Relaxed structures from a DFT study of an O vacancy holding one H in amorphous In-W-Zn oxide (In:W:Zn = 3:1:2)

They can include metastable forms and reference structures, such as a clean host or a free molecule. Learned potentials proposed many of the starting structures, and made any amorphous part.

A periodic cell (HIn30O94W10Zn20, charge +1), relaxed in r2SCAN:
155
Lattice="12.5605 0 0 0 12.5605 0 0 0 12.5605" pbc="T T T"
Zn 4.668 4.846 0.021
In 5.1 10.592 0.046
W 10.426 11.822 0.066
O 11.398 7.571 0.165
In 1.542 4.878 0.493
O 1.07 9.379 0.546
O 4.801 1.159 0.602
Zn 2.815 8.112 0.623
O 6.601 11.885 0.643
O 11.56 0.385 0.903
O 6.481 4.361 0.881
In 10.823 4.629 0.877
In 7.992 2.898 1.026
Zn 5.777 7.739 1.3
W 11.904 8.766 1.37
O 4.344 9.091 1.39
In 1.39 11.458 1.351
O 9.286 11.572 1.381
In 3.192 2.235 1.538
O 3.521 4.332 1.505
O 2.114 6.63 1.458
O 7.536 6.971 1.608
O 10.082 2.896 1.9
O 0.212 4.189 2.039
O 10.186 9.022 2.025
W 5.878 0.309 2.11
O 7.541 1.183 2.076
O 2.065 0.608 2.28
O 10.013 5.724 2.43
O 12.197 10.561 2.438
O 4.753 11.446 2.429
Zn 11.021 1.333 2.576
O 12.483 7.691 2.606
O 5.153 6.646 2.795
O 4.885 1.701 2.931
In 6.514 5.098 2.911
In 8.97 7.537 3.043
O 2.3 10.444 3.04
In 3.256 5.926 3.065
O 7.737 3.476 3.23
In 10.068 10.816 3.292
W 4.01 9.777 3.507
O 2.386 2.95 3.595
O 5.88 9.258 3.576
O 12.448 2.079 3.69
In 9.679 4.122 3.722
W 0.613 3.759 3.798
O 10.028 0.297 3.887
O 6.684 12.349 3.867
O 3.432 8.176 3.982
O 1.503 5.458 4.061
O 8.681 9.482 4.204
In 1.809 0.905 4.325
In 8.126 1.361 4.324
O 7.56 6.373 4.345
O 4.744 4.7 4.399
Zn 7.059 10.527 4.449
O 11.647 4.572 4.493
In 12.29 6.681 4.516
Zn 5.887 7.522 4.468
In 0.566 10.296 4.501
In 4.367 2.73 4.638
O 10.271 7.196 4.826
O 4.149 10.675 5.048
O 0.711 8.372 5.1
O 0.43 12.27 5.114
O 11.071 10.541 5.164
O 9.44 2.771 5.257
O 6.296 2.248 5.541
O 3.476 1.171 5.628
Zn 11.077 12.542 5.731
O 1.114 3.387 5.788
Zn 8.695 6.219 5.864
In 9.997 8.979 6.051
Zn 4.606 12.197 6.104
O 8.499 0.131 6.164
Zn 4.836 5.36 6.225
O 5.364 7.251 6.338
O 6.903 10.446 6.453
O 0.221 5.922 6.658
O 1.659 10.316 6.743
O 2.879 5.349 6.767
O 8.506 7.802 6.965
Zn 0.82 8.114 6.957
In 10.021 3.107 7.211
W 1.367 4.501 7.224
O 6.138 0.269 7.322
O 9.439 5.194 7.297
W 6.332 2.153 7.374
O 5.692 4.042 7.354
O 10.909 1.022 7.478
Zn 3.846 7.623 7.499
O 11.456 8.215 7.459
O 9.545 10.619 7.484
W 8.065 11.566 7.495
In 6.722 8.559 7.559
Zn 11.109 6.281 7.698
O 12.018 3.597 7.798
O 7.946 2.493 7.913
O 3.677 11.964 7.86
O 1.309 0.378 7.981
O 2.325 3.098 8.217
O 2.167 7.941 8.202
W 1.786 11.225 8.228
Zn 0.036 1.766 8.25
Zn 3.246 1.34 8.394
O 4.904 8.96 8.557
O 5.172 2.108 8.847
O 8.284 0.057 9.045
Zn 8.623 6.097 9.002
O 7.233 10.301 8.98
O 0.993 5.102 9.074
Zn 11.589 9.109 9.146
In 5.037 10.928 9.135
O 4.305 6.295 9.154
O 0.34 10.619 9.235
Zn 10.025 0.927 9.265
In 5.467 4.605 9.38
O 9.971 2.876 9.535
O 7.279 7.649 9.463
O 10.575 5.951 9.609
O 9.748 9.066 9.735
O 2.845 10.643 9.696
In 11.686 4.078 9.936
In 2.087 6.75 9.889
O 7.408 4.945 10.113
O 0.33 2.316 10.18
O 0.307 8.053 10.322
O 3.018 1.295 10.41
In 2.353 3.379 10.401
In 5.077 7.779 10.445
Zn 8.417 3.307 10.572
W 8.184 9.068 10.568
O 5.539 12.113 10.735
O 4.594 3.647 10.997
Zn 11.519 6.829 11.013
In 1.523 9.663 11.018
In 5.044 1.603 11.111
O 9.885 0.303 11.21
O 3.08 8.205 11.23
In 7.606 12.432 11.154
O 2.526 5.277 11.287
O 6.165 9.348 11.311
O 7.307 1.935 11.523
O 8.54 10.614 11.536
In 1.07 0.917 11.631
O 8.542 7.749 11.71
H 3.076 11.847 11.727
O 12.135 4.971 11.875
O 5.535 6.583 12.133
O 9.047 4.318 12.276
In 7.582 5.901 12.294
O 11.357 10.348 12.297
O 3.067 11.1 12.348
O 1.843 2.746 12.515

A periodic cell (HIn30O94W10Zn20, charge +1), relaxed in HSE06:
155
Lattice="12.5605 0 0 0 12.5605 0 0 0 12.5605" pbc="T T T"
Zn 4.707 4.821 0.036
In 5.11 10.581 0.065
W 10.414 11.825 0.067
O 11.401 7.605 0.157
In 1.551 4.861 0.483
O 1.072 9.383 0.527
O 4.803 1.173 0.606
Zn 2.815 8.112 0.629
O 6.582 11.893 0.636
O 11.529 0.396 0.889
O 6.501 4.383 0.921
In 10.82 4.622 0.884
In 7.991 2.912 1.033
Zn 5.776 7.723 1.333
In 1.415 11.453 1.336
O 2.143 6.599 1.441
W 11.909 8.779 1.364
O 4.355 9.088 1.397
O 9.284 11.56 1.374
In 3.188 2.221 1.536
O 3.527 4.308 1.497
O 7.551 7.002 1.618
O 10.082 2.902 1.899
O 7.526 1.197 2.045
O 0.232 4.178 2.038
O 10.209 9.025 2.037
W 5.884 0.314 2.103
O 2.058 0.606 2.275
O 10.004 5.713 2.426
O 12.216 10.565 2.422
O 4.78 11.449 2.438
Zn 11.024 1.338 2.576
O 12.494 7.701 2.583
O 5.154 6.616 2.817
O 4.879 1.684 2.928
In 6.52 5.08 2.953
In 3.265 5.884 3.045
In 8.983 7.538 3.045
O 2.317 10.448 3.021
O 7.749 3.465 3.241
In 10.064 10.822 3.287
W 4.015 9.778 3.507
O 2.381 2.947 3.603
O 5.874 9.256 3.589
O 12.454 2.09 3.698
In 9.688 4.114 3.712
W 0.617 3.762 3.793
O 6.718 12.364 3.837
O 10.025 0.299 3.882
O 1.513 5.453 4.048
O 3.434 8.194 3.97
O 8.689 9.495 4.185
In 1.809 0.901 4.308
In 8.136 1.367 4.326
O 7.576 6.363 4.338
O 4.747 4.668 4.408
Zn 7.061 10.532 4.443
O 11.657 4.587 4.459
In 12.308 6.693 4.501
Zn 5.898 7.516 4.474
In 0.561 10.295 4.465
In 4.367 2.704 4.63
O 10.292 7.211 4.811
O 4.137 10.672 5.04
O 0.704 8.389 5.09
O 11.076 10.543 5.143
O 0.454 12.254 5.098
O 9.438 2.789 5.26
O 3.462 1.158 5.608
O 6.279 2.261 5.56
Zn 11.104 12.543 5.727
O 1.088 3.408 5.785
Zn 8.706 6.248 5.871
In 10.01 8.991 6.035
Zn 4.574 12.184 6.133
O 8.473 0.141 6.163
Zn 4.836 5.343 6.231
O 5.371 7.236 6.341
O 6.885 10.463 6.457
O 0.219 5.923 6.635
O 2.87 5.307 6.785
O 1.649 10.32 6.79
O 8.493 7.855 6.91
Zn 0.812 8.126 6.951
In 10.015 3.119 7.212
W 1.345 4.507 7.222
O 6.132 0.286 7.321
O 9.434 5.207 7.305
W 6.329 2.158 7.38
O 5.704 4.046 7.38
O 10.916 1.039 7.471
Zn 3.863 7.629 7.511
O 11.45 8.224 7.46
O 9.519 10.638 7.455
W 8.048 11.577 7.48
In 6.722 8.568 7.553
Zn 11.116 6.283 7.706
O 11.999 3.608 7.798
O 7.938 2.492 7.907
O 3.678 11.945 7.9
O 1.303 0.356 8.014
Zn 0.049 1.782 8.249
O 2.265 3.082 8.223
O 2.169 7.907 8.185
W 1.798 11.221 8.26
Zn 3.243 1.342 8.411
O 4.916 8.956 8.558
O 5.163 2.112 8.836
O 8.276 0.051 9.032
O 0.962 5.121 9.045
Zn 8.63 6.075 9.032
O 7.236 10.299 8.973
Zn 10.012 0.933 9.249
O 4.318 6.29 9.175
Zn 11.591 9.108 9.153
In 5.033 10.898 9.184
O 0.363 10.612 9.273
In 5.478 4.609 9.393
O 7.289 7.659 9.437
O 9.966 2.88 9.54
O 10.584 5.941 9.619
O 9.739 9.082 9.745
O 2.849 10.623 9.723
In 11.682 4.071 9.935
In 2.091 6.733 9.87
O 7.402 4.95 10.134
O 0.322 2.318 10.198
O 0.315 8.035 10.311
O 3.02 1.305 10.421
In 2.344 3.359 10.399
In 5.075 7.766 10.457
W 8.17 9.088 10.538
Zn 8.418 3.316 10.591
O 5.551 12.144 10.715
O 4.604 3.647 10.995
Zn 11.55 6.806 11.024
In 1.527 9.625 11.011
In 5.041 1.607 11.119
In 7.601 12.446 11.136
O 9.873 0.281 11.208
O 3.073 8.171 11.227
O 2.477 5.245 11.253
O 6.114 9.38 11.26
O 7.309 1.936 11.527
O 8.499 10.618 11.52
In 1.073 0.921 11.645
O 8.481 7.781 11.691
H 3.086 11.83 11.736
O 12.12 4.956 11.888
O 5.546 6.583 12.145
O 9.034 4.335 12.3
In 7.59 5.925 12.329
O 11.35 10.362 12.31
O 3.095 11.097 12.366
O 1.849 2.739 12.521

A periodic cell (HIn30O94W10Zn20, charge +1), relaxed in r2SCAN:
155
Lattice="12.5605 0 0 0 12.5605 0 0 0 12.5605" pbc="T T T"
Zn 4.679 4.898 0.029
O 11.322 7.513 0.228
H 12.02 0.712 0.375
In 1.571 4.88 0.491
O 4.778 1.153 0.576
O 1.013 9.281 0.616
O 6.515 11.861 0.604
Zn 2.831 8.137 0.656
O 6.497 4.39 0.891
In 10.836 4.691 0.888
O 11.361 0.293 0.958
In 8.01 2.919 1.032
Zn 5.807 7.837 1.332
W 11.91 8.693 1.426
O 4.342 9.155 1.407
In 1.469 11.36 1.436
In 3.185 2.239 1.522
O 3.543 4.344 1.508
O 2.135 6.637 1.459
O 9.267 11.556 1.487
O 7.548 7.028 1.631
O 10.089 2.93 1.901
O 7.541 1.174 2.026
O 0.218 4.212 2.025
W 5.877 0.315 2.082
O 10.2 9.024 2.09
O 2.008 0.62 2.244
O 9.977 5.736 2.451
O 12.234 10.508 2.494
O 4.732 11.49 2.476
Zn 10.97 1.344 2.607
O 12.466 7.592 2.645
O 5.17 6.663 2.779
O 4.901 1.732 2.892
In 6.519 5.107 2.924
In 3.272 5.941 3.064
In 8.969 7.558 3.09
O 7.73 3.462 3.235
O 2.331 10.477 3.174
In 10.131 10.816 3.345
W 4.063 9.788 3.533
O 2.384 2.953 3.572
O 5.936 9.264 3.556
O 12.438 2.104 3.677
In 9.675 4.13 3.731
W 0.617 3.781 3.784
O 10.023 0.304 3.934
O 6.697 12.375 3.862
O 3.479 8.184 3.996
O 1.515 5.465 4.055
In 1.793 0.917 4.293
In 8.121 1.377 4.332
O 8.709 9.501 4.265
O 4.753 4.717 4.398
O 7.56 6.371 4.372
Zn 7.089 10.557 4.449
O 11.649 4.583 4.489
Zn 5.886 7.529 4.463
In 4.372 2.743 4.604
In 12.292 6.678 4.576
In 0.585 10.319 4.576
O 10.269 7.205 4.878
O 0.701 8.38 5.133
O 4.261 10.649 5.089
O 0.42 12.313 5.133
O 11.091 10.564 5.236
O 9.433 2.793 5.274
O 3.477 1.184 5.582
O 6.286 2.271 5.55
Zn 11.081 0.015 5.766
O 1.135 3.433 5.777
Zn 8.703 6.233 5.891
In 10.008 8.995 6.098
Zn 4.631 12.24 6.073
O 8.518 0.171 6.195
Zn 4.846 5.382 6.221
O 5.371 7.282 6.339
O 6.93 10.481 6.474
O 2.887 5.427 6.743
O 0.228 5.969 6.668
O 1.684 10.348 6.71
O 8.512 7.808 7.017
Zn 0.811 8.14 6.992
In 10.043 3.122 7.225
W 1.397 4.54 7.212
O 6.167 0.303 7.348
O 9.469 5.211 7.318
W 6.35 2.196 7.384
O 5.734 4.099 7.36
O 10.918 1.055 7.513
Zn 3.856 7.639 7.522
O 11.453 8.253 7.532
In 6.717 8.591 7.525
O 9.545 10.645 7.523
W 8.08 11.61 7.521
Zn 11.139 6.304 7.724
O 12.043 3.643 7.787
O 3.684 12.032 7.806
O 7.963 2.532 7.928
O 1.344 0.427 7.975
O 2.382 3.174 8.172
O 2.178 7.988 8.217
W 1.769 11.248 8.209
Zn 3.248 1.389 8.31
Zn 0.052 1.801 8.257
O 4.942 8.989 8.574
O 5.187 2.161 8.839
Zn 8.68 6.08 9.004
O 7.223 10.375 9.023
O 8.318 0.1 9.081
O 1.03 5.157 9.071
In 5.025 10.998 9.054
O 4.335 6.359 9.173
Zn 11.572 9.168 9.213
O 0.307 10.692 9.182
Zn 10.076 0.96 9.33
In 5.495 4.668 9.383
O 7.318 7.706 9.466
O 9.994 2.92 9.552
O 10.62 6.004 9.637
O 2.862 10.633 9.6
O 9.708 9.186 9.816
In 11.72 4.112 9.94
In 2.078 6.835 9.919
O 0.395 2.388 10.141
O 7.438 5.007 10.122
O 3.038 1.39 10.317
In 2.357 3.468 10.367
O 0.335 8.178 10.392
In 5.062 7.85 10.486
Zn 8.434 3.349 10.583
W 8.097 9.069 10.554
O 5.48 12.162 10.693
O 4.614 3.712 10.992
Zn 11.595 6.875 11.043
In 5.008 1.659 11.101
In 1.598 9.801 11.103
In 7.52 12.481 11.107
O 9.965 0.337 11.245
O 2.545 5.349 11.292
O 3.103 8.271 11.26
O 6.191 9.443 11.349
In 1.297 0.848 11.485
O 7.299 1.975 11.51
O 8.602 10.729 11.6
O 8.503 7.816 11.738
O 12.163 5.002 11.882
O 5.561 6.641 12.145
O 9.057 4.358 12.288
In 7.594 5.936 12.34
O 11.303 10.28 12.32
O 2.818 11.123 12.349
O 1.904 2.761 12.47
In 4.856 10.734 12.515
W 10.128 11.571 12.514

A periodic cell (HIn30O94W10Zn20, charge +1), relaxed in HSE06:
155
Lattice="12.5605 0 0 0 12.5605 0 0 0 12.5605" pbc="T T T"
Zn 4.725 4.871 0.05
O 11.327 7.547 0.226
H 12.021 0.637 0.388
In 1.58 4.874 0.48
O 4.769 1.161 0.578
O 1.007 9.289 0.601
O 6.486 11.865 0.595
Zn 2.833 8.145 0.66
O 11.309 0.289 0.949
O 6.525 4.413 0.947
In 10.835 4.68 0.897
In 8.013 2.932 1.043
O 2.167 6.615 1.439
Zn 5.813 7.829 1.366
W 11.918 8.703 1.428
O 4.355 9.153 1.415
In 1.502 11.353 1.418
In 3.179 2.232 1.52
O 3.552 4.327 1.504
O 9.247 11.527 1.483
O 7.575 7.089 1.629
O 10.088 2.936 1.903
O 7.522 1.18 1.969
O 0.238 4.21 2.024
W 5.879 0.322 2.069
O 10.228 9.024 2.11
O 2.007 0.615 2.232
O 9.96 5.719 2.444
O 12.252 10.511 2.479
O 4.758 11.494 2.488
Zn 10.976 1.346 2.602
O 12.482 7.597 2.627
O 5.184 6.629 2.801
O 4.901 1.726 2.883
In 6.512 5.063 2.988
In 3.284 5.914 3.041
In 8.985 7.559 3.092
O 2.347 10.479 3.156
O 7.742 3.429 3.256
In 10.132 10.825 3.339
W 4.07 9.79 3.53
O 2.379 2.947 3.576
O 5.932 9.264 3.573
O 12.447 2.12 3.674
In 9.684 4.122 3.724
W 0.621 3.789 3.778
O 6.733 12.398 3.827
O 10.02 0.31 3.929
O 1.533 5.458 4.039
O 3.488 8.198 3.975
O 8.719 9.518 4.247
In 1.79 0.914 4.267
In 8.132 1.385 4.342
O 4.759 4.682 4.412
O 7.579 6.35 4.36
Zn 7.095 10.569 4.439
O 11.66 4.6 4.454
Zn 5.902 7.522 4.467
In 0.585 10.32 4.545
In 4.366 2.714 4.595
In 12.311 6.692 4.563
O 10.291 7.22 4.863
O 0.702 8.397 5.121
O 4.245 10.643 5.081
O 0.44 12.302 5.112
O 11.099 10.569 5.215
O 9.434 2.816 5.282
O 3.459 1.166 5.553
O 6.259 2.28 5.577
Zn 11.106 0.019 5.762
O 1.108 3.458 5.772
Zn 8.718 6.263 5.895
In 10.021 9.011 6.079
Zn 4.593 12.23 6.093
O 8.488 0.185 6.193
Zn 4.847 5.365 6.234
O 5.384 7.266 6.342
O 6.913 10.498 6.475
O 0.224 5.972 6.642
O 2.879 5.387 6.759
O 1.648 10.356 6.755
O 8.501 7.864 6.953
Zn 0.809 8.155 6.984
In 10.034 3.135 7.232
W 1.375 4.548 7.211
O 9.465 5.227 7.328
O 6.156 0.312 7.352
W 6.338 2.196 7.397
O 5.731 4.096 7.397
O 10.921 1.074 7.509
Zn 3.88 7.647 7.536
O 11.451 8.268 7.53
In 6.722 8.604 7.517
O 9.52 10.668 7.491
W 8.061 11.623 7.506
Zn 11.148 6.313 7.729
O 12.023 3.656 7.788
O 3.676 12.02 7.837
O 7.946 2.534 7.925
O 1.334 0.411 8.01
O 2.322 3.161 8.18
O 2.184 7.956 8.197
W 1.777 11.247 8.239
Zn 3.236 1.388 8.341
Zn 0.061 1.822 8.253
O 4.963 8.986 8.576
O 5.168 2.149 8.833
O 0.999 5.181 9.039
Zn 8.695 6.046 9.038
O 7.222 10.384 9.014
O 8.309 0.101 9.063
In 5.024 10.98 9.078
O 4.355 6.358 9.191
Zn 11.585 9.169 9.219
O 0.34 10.693 9.24
Zn 10.062 0.969 9.321
In 5.506 4.675 9.405
O 7.345 7.722 9.437
O 9.987 2.93 9.558
O 10.634 6.002 9.645
O 2.877 10.603 9.606
O 9.702 9.209 9.819
In 11.714 4.114 9.939
In 2.081 6.825 9.898
O 7.434 5.01 10.143
O 0.384 2.403 10.154
O 3.027 1.399 10.342
In 2.346 3.454 10.366
O 0.349 8.165 10.387
In 5.064 7.837 10.501
W 8.095 9.081 10.528
Zn 8.428 3.353 10.603
O 5.486 12.177 10.678
O 4.623 3.708 10.995
In 5 1.655 11.109
Zn 11.622 6.861 11.058
In 1.62 9.77 11.097
In 7.516 12.494 11.078
O 9.938 0.316 11.243
O 2.495 5.324 11.255
O 3.104 8.235 11.255
O 6.165 9.448 11.312
In 1.271 0.877 11.507
O 7.288 1.972 11.504
O 8.567 10.734 11.594
O 8.473 7.839 11.712
O 12.145 4.991 11.896
O 5.578 6.631 12.155
O 9.044 4.37 12.313
O 11.275 10.293 12.329
In 7.608 5.962 12.39
O 2.841 11.067 12.351
O 1.906 2.771 12.478
In 4.87 10.714 12.519
W 10.095 11.563 12.514

A periodic cell (HIn30O94W10Zn20, charge +1), relaxed in r2SCAN:
155
Lattice="12.5605 0 0 0 12.5605 0 0 0 12.5605" pbc="T T T"
Zn 4.604 4.911 0.015
W 10.62 11.893 0.03
O 11.327 7.672 0.138
In 1.547 4.977 0.518
O 4.772 1.118 0.619
Zn 2.804 8.143 0.627
In 10.864 4.374 0.715
O 1.065 9.312 0.702
O 6.638 11.885 0.742
O 11.894 0.381 0.804
O 6.4 4.368 0.918
In 7.943 2.92 1.08
Zn 5.741 7.801 1.323
O 4.316 9.248 1.284
O 9.469 11.725 1.341
W 11.89 8.723 1.416
O 3.488 4.371 1.535
O 2.142 6.69 1.523
In 3.209 2.281 1.56
O 7.502 7.003 1.624
In 1.255 11.424 1.565
O 10.044 2.787 1.94
O 0.265 4.128 2.047
O 10.152 9.047 2.035
O 7.527 1.2 2.14
W 5.871 0.329 2.168
O 2.034 0.648 2.231
O 10.029 5.622 2.277
O 12.143 10.526 2.525
O 4.691 11.505 2.511
Zn 11.07 1.293 2.565
O 12.388 7.574 2.62
O 5.142 6.704 2.816
O 4.901 1.763 2.929
In 6.489 5.125 2.929
In 9.029 7.458 2.988
In 3.258 5.958 3.113
O 7.731 3.514 3.247
O 2.275 10.576 3.232
In 10.052 10.801 3.316
O 5.861 9.298 3.543
O 2.403 2.933 3.634
W 4.014 9.859 3.58
O 12.461 2.059 3.718
In 9.713 4.11 3.667
W 0.628 3.742 3.802
O 10.048 0.283 3.882
O 3.404 8.242 3.923
O 6.667 12.359 3.909
O 1.509 5.441 4.09
O 8.673 9.471 4.217
In 1.83 0.872 4.306
O 7.567 6.389 4.339
In 8.153 1.383 4.351
O 4.741 4.72 4.406
O 11.662 4.559 4.503
Zn 5.934 7.565 4.47
Zn 7.077 10.53 4.458
In 12.292 6.651 4.563
In 4.372 2.745 4.667
In 0.555 10.287 4.653
O 10.264 7.167 4.8
O 0.723 8.336 5.137
O 0.425 12.29 5.139
O 11.053 10.537 5.214
O 4.193 10.618 5.174
O 9.472 2.798 5.256
O 6.303 2.259 5.537
O 3.501 1.135 5.59
Zn 11.061 0.002 5.723
O 1.122 3.386 5.838
Zn 8.695 6.21 5.862
In 9.969 8.957 6.05
Zn 4.644 12.209 6.143
O 8.534 0.115 6.163
Zn 4.839 5.385 6.231
O 5.35 7.279 6.327
O 6.911 10.45 6.449
O 0.234 5.922 6.737
O 2.878 5.388 6.76
O 1.691 10.314 6.776
O 8.472 7.8 6.95
Zn 0.803 8.059 7.001
In 10.075 3.153 7.215
O 6.179 0.285 7.313
W 1.399 4.495 7.262
O 9.453 5.216 7.307
O 10.941 1.046 7.447
W 6.356 2.169 7.376
O 5.67 4.038 7.35
Zn 3.832 7.602 7.526
O 11.431 8.195 7.47
O 9.53 10.599 7.517
W 8.065 11.565 7.505
In 6.705 8.571 7.572
Zn 11.13 6.248 7.786
O 7.979 2.508 7.857
O 12.064 3.624 7.898
O 3.72 11.993 7.897
O 1.384 0.397 8.007
Zn 0.07 1.766 8.196
O 2.435 3.124 8.202
O 2.157 7.938 8.238
W 1.792 11.224 8.271
Zn 3.291 1.354 8.397
O 4.888 8.95 8.579
O 5.258 2.099 8.895
Zn 8.652 6.074 9.029
O 7.186 10.35 8.969
O 8.3 0.071 9.057
Zn 11.559 9.167 9.115
Zn 10.042 0.943 9.215
O 1.116 5.054 9.173
O 4.313 6.299 9.164
O 0.278 10.709 9.212
In 5.029 10.923 9.155
In 5.498 4.622 9.376
O 9.945 2.877 9.484
O 7.297 7.666 9.469
O 10.592 5.888 9.669
O 2.827 10.636 9.715
O 9.744 9.059 9.752
In 2.034 6.825 9.969
O 0.41 2.231 10.12
In 11.679 3.966 10.146
O 7.418 4.95 10.112
O 0.278 8.153 10.331
O 3.084 1.397 10.393
In 2.44 3.53 10.362
In 5.016 7.791 10.465
Zn 8.445 3.315 10.605
W 8.184 9.03 10.594
O 5.506 12.048 10.847
O 4.632 3.673 11.005
Zn 11.527 6.87 11.015
In 5.078 1.618 11.149
In 1.369 9.797 11.112
In 7.658 12.426 11.149
O 10.013 0.277 11.161
O 3.029 8.35 11.258
O 6.174 9.319 11.296
O 2.666 5.39 11.372
In 1.305 1.038 11.542
O 7.312 1.895 11.532
O 8.497 10.601 11.54
O 8.55 7.74 11.751
H 11.16 3.032 11.932
O 12.303 5.225 11.898
O 1.629 11.675 12.091
O 5.511 6.639 12.167
O 11.443 10.368 12.242
O 8.923 4.313 12.31
In 7.541 5.91 12.341
O 1.901 2.797 12.487
In 5.207 10.637 12.556

A periodic cell (HIn30O94W10Zn20, charge +1), relaxed in HSE06:
155
Lattice="12.5605 0 0 0 12.5605 0 0 0 12.5605" pbc="T T T"
Zn 4.624 4.884 0.02
O 11.336 7.684 0.147
W 10.603 11.892 0.052
In 1.555 4.961 0.506
O 4.773 1.128 0.623
Zn 2.802 8.158 0.638
In 10.853 4.38 0.717
O 1.065 9.321 0.69
O 11.852 0.385 0.825
O 6.634 11.902 0.758
O 6.411 4.384 0.951
In 7.944 2.942 1.109
Zn 5.737 7.783 1.343
O 4.34 9.26 1.268
O 9.452 11.709 1.347
W 11.896 8.732 1.414
O 3.486 4.344 1.524
O 2.175 6.664 1.5
In 3.2 2.264 1.556
O 7.514 7.022 1.629
In 1.255 11.428 1.556
O 10.052 2.801 1.944
O 7.511 1.229 2.136
O 0.291 4.116 2.052
O 10.176 9.041 2.055
W 5.872 0.337 2.168
O 2.021 0.647 2.233
O 10.029 5.619 2.278
O 12.157 10.527 2.52
O 4.711 11.516 2.522
Zn 11.075 1.304 2.576
O 12.411 7.592 2.606
O 5.14 6.683 2.833
O 4.885 1.753 2.925
In 6.499 5.124 2.959
In 9.039 7.457 2.99
In 3.266 5.919 3.089
O 2.288 10.571 3.196
O 7.75 3.528 3.259
In 10.065 10.805 3.32
O 5.856 9.302 3.549
O 2.399 2.933 3.643
W 4.019 9.865 3.57
O 12.465 2.078 3.742
In 9.731 4.109 3.663
W 0.636 3.749 3.8
O 10.052 0.283 3.885
O 3.411 8.261 3.897
O 6.691 12.377 3.887
O 1.522 5.439 4.083
O 8.687 9.494 4.205
In 1.835 0.879 4.299
O 7.578 6.395 4.332
In 8.167 1.386 4.352
O 4.745 4.699 4.412
Zn 7.081 10.537 4.449
O 11.677 4.579 4.477
In 12.308 6.663 4.546
Zn 5.934 7.566 4.477
In 0.564 10.284 4.628
In 4.375 2.73 4.656
O 10.282 7.181 4.789
O 0.719 8.348 5.134
O 0.454 12.275 5.118
O 11.072 10.535 5.204
O 4.172 10.618 5.157
O 9.472 2.814 5.258
O 3.494 1.134 5.576
O 6.288 2.272 5.551
Zn 11.096 0.002 5.72
O 1.105 3.408 5.843
Zn 8.703 6.241 5.869
In 9.984 8.966 6.036
O 8.505 0.122 6.157
Zn 4.843 5.373 6.235
Zn 4.616 12.202 6.157
O 5.356 7.27 6.333
O 6.887 10.462 6.444
O 0.238 5.925 6.725
O 2.876 5.355 6.779
O 1.688 10.32 6.803
O 8.457 7.852 6.897
Zn 0.796 8.065 7
In 10.071 3.16 7.216
O 6.172 0.298 7.307
W 1.386 4.507 7.262
O 9.448 5.226 7.313
O 10.955 1.06 7.44
W 6.353 2.172 7.377
O 5.676 4.038 7.375
Zn 3.847 7.602 7.544
O 11.424 8.197 7.474
O 9.498 10.61 7.485
W 8.043 11.57 7.482
In 6.705 8.583 7.569
O 7.969 2.509 7.847
Zn 11.137 6.242 7.79
O 12.044 3.642 7.902
O 3.72 11.975 7.92
O 1.379 0.378 8.035
Zn 0.088 1.789 8.191
O 2.387 3.107 8.208
O 2.157 7.91 8.231
W 1.8 11.218 8.288
Zn 3.292 1.354 8.407
O 4.901 8.942 8.592
O 5.253 2.09 8.883
O 8.302 0.068 9.032
O 7.17 10.366 8.953
Zn 8.666 6.043 9.054
Zn 11.558 9.161 9.123
Zn 10.04 0.941 9.199
O 1.107 5.065 9.153
O 4.333 6.291 9.18
O 0.297 10.697 9.224
In 5.025 10.904 9.178
In 5.509 4.622 9.389
O 7.33 7.677 9.441
O 9.933 2.873 9.483
O 10.607 5.878 9.68
O 2.829 10.628 9.733
O 9.739 9.092 9.771
In 2.025 6.818 9.961
O 0.411 2.245 10.131
In 11.662 3.956 10.149
O 7.415 4.949 10.129
O 0.283 8.149 10.337
O 3.093 1.401 10.399
In 2.436 3.522 10.35
In 4.99 7.776 10.481
Zn 8.439 3.308 10.623
W 8.175 9.025 10.579
O 5.51 12.037 10.855
O 4.636 3.663 10.995
Zn 11.551 6.854 11.031
In 1.378 9.787 11.11
In 7.662 12.432 11.095
O 9.999 0.243 11.169
In 5.08 1.611 11.157
O 2.639 5.365 11.345
O 3.015 8.323 11.254
O 6.156 9.3 11.26
In 1.316 1.042 11.523
O 7.297 1.878 11.509
O 8.424 10.594 11.53
O 8.528 7.747 11.736
H 11.12 3.046 11.915
O 12.299 5.206 11.92
O 1.555 11.684 12.079
O 5.515 6.628 12.172
O 8.905 4.316 12.333
O 11.414 10.369 12.286
In 7.541 5.92 12.368
O 1.907 2.779 12.486
In 5.28 10.616 12.559
